DFT results

| Formula | Space group | Case | Method | Remark | Result |
|---|---|---|---|---|---|
| Y in place of Hf paired with a vacancy of O at the 180° domain wall on (010) in polar orthorhombic (Pca21) HfO2 | - | with the tetragonal pattern reversed and the polar layers in register, which is locally Pbca, charge +1, defect at (0, 0, 0) and (-0.25, -0.25, -0.25) of the non-polar parent's cell, 3-fold O site, one defect per 53 Å² of wall, wall moving with oxygen crossing the cation plane | HSE06 on r²SCAN+rVV10 geometries | not checked against measurements; a well on the path isn't counted; uncorrected for its images' field, which can attract the wall | overall migration barrier of the domain wall past the defect in the easier direction 1.048 eV; overall energy barrier for the domain wall to pass the defect, harder direction 1.709 eV |
| WCl5 adsorbed on hydroxylated hexagonal La2O3(0001), with 10.0 OH per nm² | - | coverage 0.83 per nm², intact | rev-vdW-DF2//r²SCAN+rVV10 | not checked against measurements; one of several forms of this termination; the surface is metastable, as it has a lower form; a bond of the surface opens | adsorption energy (negative if bound) -4.11 eV |
| Hf0.5Zr0.5O2 (polar orthorhombic Pca2₁) doped with Ga on 6.25% of the cation sublattice and charge-balanced by vacancies on 1.56% of O sites | - | (111) film at +1% biaxial strain, one quasi-random Hf15Zr15Ga2O63 cell, single domain, axis 1 the long one and 3 along the polarization as counted from fluorite | r2SCAN | not checked against measurements | effective thin-film piezoelectric coefficient d33,f (substrate-clamped, along the surface normal) -2.27 pm/V |
| OH/H-terminated Ge(100)-(2×1) (one of each per dimer, all OH on the same side of the dimer row) | - | band of the Ge-O stretch of OH bonded to Ge (2 modes per cell) at the reacting site before the step O-H* + Hf(NEtMe)4 → O-Hf(NEtMe)3* + HNEtMe, 1.3 nm² cell | r²SCAN+rVV10 | - | intensity-weighted band center in the harmonic approximation 651 cm⁻¹; harmonic vibrational frequency upon H-to-D isotopic substitution 638 cm⁻¹ |
| oxygen vacancy near the a-Al2O3/a-InGa3Zn2O8 interface | - | 1.3 Å into the amorphous Al2O3 from interface 2, total charge +2, reaction: H in the O vacancy + H on a nearby anion → the vacancy + H2 | r²SCAN + harmonic transition-state theory | one path at one site in one model; the reactants have a lower arrangement; only H's modes are counted, with one too many at the saddle; no tunnelling; not checked against measurements | factor by which the forward reaction is faster with hydrogen than with deuterium at 125 °C 1.7; factor by which the forward reaction is faster with hydrogen than with deuterium at 400 °C 1.2 |
| oxidation of the Si–C bond in low-k OSG (modeled as a Si(OSiH3)3-CH3 cluster) by H2SO5 in water | - | 3 further explicit waters, etchant at 1 mol/L, its parts already together, multistep oxidation | B3LYP-D4/C-PCM | this method missed its lab check | ΔG(lower → upper point) at T = 25 °C using the barrier-determining pair from ωB97M-V 152.9 kJ/mol |
| Ge-doped monoclinic ZrO2 (P21/c) with 6.25% of cation sites substituted | - | clamped to the polar phase's (001) plane at 0% biaxial strain, in its own lowest orientation, one quasi-random Zr30Ge2O64 cell | r2SCAN | not checked against measurements | pseudocubic short-axis length 5.053 angstrom; intermediate pseudocubic lattice parameter 5.304 angstrom; long-axis lattice parameter of the pseudocubic cell 5.318 angstrom |
| gas-phase dissociative ionization e⁻ + Zr(NMe2)2 → Zr(NMe2)⁺ (rearranged) + NMe2 + 2 e⁻ | - | - | PBE0-D3(BJ)//ωB97X-D3(BJ) | not checked against measurements; a ground state's spin is unsure | thermochemical reaction threshold ΔE(0 K) 9.36 eV |
| electron-impact ion-pair formation from gas-phase Ir(C2H4)(CO) producing Ir(CO)⁻ and C2H4⁺ | - | - | r²SCAN-D4//ωB97X-D3(BJ) | not checked against measurements; includes a large, rough spin-orbit shift | thermochemical reaction threshold ΔE(0 K) 10.68 eV |
| the reaction SiF4* → SiF3* + F* on Mo(321) precovered with 16.2 Si per nm² | - | 1.11 nm² cell | harmonic transition-state theory on r²SCAN+rVV10//rev-vdW-DF2 | the same calculation in rev-vdW-DF2 missed its lab check on clean surfaces' barriers; the surface itself rearranges | log10(k_rev/s⁻¹) at 300 °C, per site at unit coverages 0.8 |
| Ir(CH2CHCH2)3/Ir(111) adsorption system | - | - | r²SCAN+rVV10//rev-vdW-DF2 | the same calculation in rev-vdW-DF2 missed its lab check on binding energies | Gibbs free energy change on adsorption (harmonic) at 200 °C and 10 Pa -0.37 eV; Gibbs free energy change on adsorption (harmonic) at 300 °C and 10 Pa -0.09 eV; Gibbs free energy change on adsorption (harmonic) at 400 °C and 10 Pa 0.19 eV |
| monoclinic HfO2 | P21/c | S on O's site, on the O site with 3 Hf neighbours at a mean 2.08 Å, net spin 1 μB at charge +1 and 0 μB at charge 0 | HSE06 | it has rearranged away from the named sites; one charge is never the lowest (negative U); such barriers missed their lab check, and real ones can be far lower | classical thermal barrier for electron capture from the 1D configuration-coordinate model, starting charge state +1 1.12 eV; Marcus barrier height for electron trapping at the defect with charge +1 1.72 eV |